At the ωB97M-V/SMD//B3LYP-D4 with no outer waters level, the [VO(C₃H₂O₄)(H₂O)₃] species in an aqueous medium (distorted octahedral, doublet, ligand bound by 2 carboxyl O; ligand, in any protonation state: malonate) shows a HOMO level of -9.982 eV, an energy of the lowest unoccupied molecular orbital (which may be diffuse) of 0.371 eV, a solvation energy from a continuum solvent model of -242.8 kJ/mol and a total dipole moment of 19.10 D.
At the HSE06 on r2SCAN geometries level, an In atom (bonded to 5 O at 2.05 to 2.34 Å) in amorphous In-Zn oxide (In:Zn = 5:1) (defect-free, quenched sample 4) (remark: such values missed their lab check, which had only other elements; a learned potential made the glass) shows a C_Q (e²qQ/h) of ¹¹⁵In of -373 MHz.
According to r2SCAN on HSE06 geometries, a substitutional selenium impurity at the oxygen site in monoclinic HfO₂ (P2₁/c, #14) (charge +3, spin 1/2, on the O site with 3 Hf at a mean 2.08 Å, about C1 symmetry, nucleus: Se with 2 O at 1.93 to 1.98 Å and 3 Hf at 2.55 to 2.83 Å, part of the defect and with the most spin) (remark: this charge is never the stable one; the isotropic part lacks core polarization; in a test radical the isotropic part was over 25% off the all-electron value) has an A_iso(⁷⁷Se) of 1128 MHz and a ⁷⁷Se dipolar hyperfine constant T (A∥ = A_iso + 2T) of 257 MHz.
At the level of a mean-field microkinetic model on rev-vdW-DF2 (worse than guessing on published processes), thermal ALD of Ir on Ir(100) using Ir(CH₂CHCH₂)(CO)₃ and H₂O (doses: 10 Pa for 2 s then 100 Pa for 10 s, with 5 s purges) (remark: this model missed its lab check; the precursor already loosens a ligand as it lands; the model has no sink for the precursor's carbon, so any that stays limits growth; no growth of Ir, with solid C favoured; that may be false, as this functional puts deposition too far uphill) shows a net number of Ir atoms deposited per unit area per cycle at 100 °C of 0.00 atoms/nm².